Simulation summary

Tb2Co2Al (Immm) by PET-OMat-S (machine-learned potential) -> volume per atom 19 Å3/atom
CoMoNbTi (Imm2) by OFR2 -> average DOS within approximately ±0.2 eV of the Fermi level 1.113 states/eV per atom, mean Fermi speed 2.889 10⁵ m/s
Al$_8$CuRh$_2$ (C2/m) by vdW-DF2 -> average DOS within approximately ±0.4 eV of the Fermi level 0.302 states/eV per atom
GaIn$_4$As$_5$ (I-4), $\mathrm{V_{In}}^{0}$, cell size N$_{atoms}$ = 40 by r²SCAN -> mean outward relaxation of the nearest neighbours around the defect -0.295 angstrom, greatest distance moved by any host atom 0.363 angstrom
RhSrBaGe (R3m), $\mathrm{Hf_{Sr}}$, on 1 of 7 sublattice sites by GGA-PBEsol -> average DOS within approximately ±0.4 eV of the Fermi level 0.889 states/eV per atom
Ga$_2$YLa (P4/mmm), $\mathrm{Y_{Ga}}^{0}$, 32 atoms per supercell, pure elements as reference by r²SCAN -> formation energy E$_f$ 1.8 eV
Al$_4$Ni$_2$RhIr (P4/mmm), (110) slab, t$_{film}$ = 4.1 Å by N12 (remark: doubtful) -> average DOS within approximately ±0.2 eV of the Fermi level 0.502 states/eV per atom
Ga$_5$CoIr$_6$ (Immm) by HSE -> computed energy gap 0.0 eV
CoAuS$_2$ (P2/c) by MACE-MPA-0 (machine-learned potential) -> volume per atom 17 Å3/atom
HfLa$_4$As$_5$ (I4) by GGA-PBEsol -> volume per atom 26 Å3/atom
Ni$_3$AgY$_2$Ge$_4$ (C222), $\mathrm{Si_{Ge}}$ (site 2 of 3), on 1 of 12 sublattice sites by r²SCAN (remark: doubtful: it includes the strain energy of another functional's geometry) -> substitution energy -0.3 eV
Cu$_2$MgBa (R-3m), (11-20) slab, t$_{film}$ = 6.8 Å by SevenNet-l3i5 (machine-learned potential) -> surface energy per unit area 0.5 J/m²